Computed values

formula & system & theory & remark & gas permeation barrier, taken as the maximum insertion energy along the easiest path through the glass with respect to the free gas [eV] & migration barrier from the lowest-energy site to the highest saddle point on the most favorable path through the glass [eV] & ZPE correction to the activation energy of permeation [eV] \\
\hline
amorphous phase of Hf2Si2O5N2 & one triplet O2 molecule, at one cell's bottleneck, in a ring of 6 Si, 4 N and 2 O atoms, centred 2.14 Å from the nearest atom of the undisturbed glass, closest contact O to O 2.30 Å & r2SCAN+rVV10 & not checked against measurements; a learned potential made the glass; the search can miss sites where the gas takes an electron or reacts; for the intact gas, which may also react with the glass & 1.79 & 1.78 & 0.06 \\